Simulation summary

Formula; Space group; Theory; Computed direct band gap with SOC [eV]
Ag2InPaI8; P-1; r2SCAN+rVV10; 0.44